Within GGA-PBE, a (001) slab of Ga2Ge2O7 [No. 15] (slab thickness = 4.6 Å) is found to have a CBM depth below vacuum of 4.2 eV.
Experiment gives O2Sn (P42/mnm) a band gap of 3.5 eV (n-type electrode). A (100) slab of rutile O2Sn (slab thickness = 12.1 Å) was studied in r²SCAN, where its calculated bandgap energy equals 2.1 eV.
Within GGA-PBE, HfO4W [No. 7] is found to have an electronic DOS in a window of about ±0.4 eV centered on the Fermi energy of 0.362 states/eV per atom.
Within WC, Au3Ca3PSb2 [No. 174] (remark: doubtful: it includes the strain energy of another functional's geometry) is found to have a formation energy per atom of -0.8 eV per atom.
CdMg3Se8Zn4 [No. 156] was studied in HSE06@PBE, where its calculated bandgap energy equals 2.3 eV.
Neutral Bi on the Sc site in a sheet of BiGeScTe4 (28-atom supercell) was studied in LDA (remark: doubtful), where its CBM depth below vacuum equals 4.9 eV.
Within GGA-PBE, the (10-10) surface of MnPdGe [P-62m] (16.0 Å film) is found to have a calculated bandgap energy of 0.0 eV.
TiSi4C5 [R3m] was studied in PET-OMat-S (machine-learned potential), where its elastic constant C44 equals 62.09 GPa.
Measurements on bulk MoSe2 (P63/mmc) find a smallest direct gap of 1.57 eV (300 K, A exciton transition energy, exciton binding not added). Within HSE06@PBE, a sheet of 3R-MoSe2 [R3m] (2 layers) is found to have a calculated minimum vertical band gap of 2.099 eV.
When Sb (rhombohedral, R-3m) is measured, the vacancy formation energy is 1.4 eV. A neutral lattice vacancy in rhombohedral Sb (32-atom supercell, referenced to the pure elements) was studied in GGA-PBE (remark: doubtful: it includes the strain energy of another functional's geometry), where its formation energy equals 1.1 eV.
Within LDA, Al4NiRu3 [No. 229] (remark: doubtful) is found to have an electronic DOS in a window of about ±0.4 eV centered on the Fermi energy of 0.533 states/eV per atom.
Within LDA, CuLaO3 [No. 167] is found to have an electronic DOS in a window of about ±0.2 eV centered on the Fermi energy of 0.267 states/eV per atom.
In experiments on GaN (P63mc), the electron affinity is 4.1 eV (n-type). Within HSE06@PBE, a (110) slab of beta-GaN (slab thickness = 9.7 Å) is found to have a CBM depth below vacuum of 4.0 eV.
Within r²SCAN, the (11-20) surface of NaBiF4 [R-3m] (6.0 Å film) is found to have an ionization potential (IP) of 6.5 eV.
A neutral missing O atom (next to 1 Ti) in BaO6SnSrTi [No. 25] (30-atom supercell) was studied in LDA, where its largest displacement of a host atom equals 0.270 angstrom.
A (100) slab of Na2O3Te [No. 28] (slab thickness = 21.2 Å) was studied in r²SCAN (remark: doubtful), where its minimum interatomic distance equals 1.884 angstrom.